Simulation summary

* CdAl4As4Se (11-20) (R3m, No. 160), CdAl4As4Se-terminated, with CdAl4As4Se beneath, from the bulk band edges: r2SCAN conduction band minimum below the vacuum level 3.65 eV
* Li16Ta2ON8 (R-3), (10-17) surface, ending in N (out of LiTaN2) over Li, half a plane of Li, half a plane of Li, N, LiTaN (out of LiTaN2) and 2 Li, from the bulk band edges: HSE06 conduction band minimum below the vacuum level 0.37 eV
* BaSi7P10 (P1), (01-1) surface, ending in P over Si, from the bulk band edges: r2SCAN conduction band minimum below the vacuum level 4.77 eV
* CdZnGe2P4 (001) (I-4, No. 82), terminated by half a plane of P, with ZnGe beneath, from the bulk band edges: HSE06 conduction band minimum below the vacuum level 4.03 eV
* clinopyroxene ZnSiO3 (110), O-terminated, with Zn beneath, from the bulk band edges: HSE06 conduction band minimum below the vacuum level 3.68 eV
* tetragonal Mg2CoH5 (101), Mg2H3-terminated, with 2 H beneath, from the bulk band edges: HSE06 conduction band minimum below the vacuum level 2.13 eV
* Zn3TeS2 (33-1) (Cc, No. 9), Zn-terminated, with Zn2TeS2 beneath, from the bulk band edges: r2SCAN conduction band minimum below the vacuum level 3.74 eV
* Ba2LaRuO6 (11-1) (C2/m, No. 12), O-terminated, with LaRuO2 beneath, from the bulk band edges: r2SCAN conduction band minimum below the vacuum level 3.12 eV
* CsScUSe5 (010) (Cmcm, No. 63), terminated by 2 Se, with Cs beneath, from the bulk band edges: r2SCAN+rVV10 conduction band minimum below the vacuum level 3.64 eV
* Zn2TeSe (001) (P-4m2, No. 115), terminated by half a plane of Zn, with Se beneath, from the bulk band edges: r2SCAN+rVV10 conduction band minimum below the vacuum level 3.93 eV
* LiGaSiO4 (210) (Pna21, No. 33), O-terminated, with GaO beneath, from the bulk band edges: r2SCAN conduction band minimum below the vacuum level 2.55 eV
* ThRhSb (110) (F-43m, No. 216), ThRhSb-terminated, with ThRhSb beneath, from the bulk band edges: r2SCAN+rVV10 conduction band minimum below the vacuum level 2.96 eV
* LiCa2C3H (100) (P4/mbm, No. 127), Ca-terminated, with C beneath, from the bulk band edges: HSE06 conduction band minimum below the vacuum level 0.03 eV
* Sr2LaCu2GaO7 (310) (Ima2, No. 46), Cu-terminated, with Cu and Sr beneath, from the bulk band edges: r2SCAN conduction band minimum below the vacuum level 4.18 eV
* CaLaPS (10-17) (R3m, No. 160), terminated by half a plane of S, with Ca beneath, from the bulk band edges: HSE06 conduction band minimum below the vacuum level 3.39 eV
* Sr3Al2Bi4 (C2/c), (110) surface, ending in Bi over Al, from the bulk band edges: HSE06 conduction band minimum below the vacuum level 2.78 eV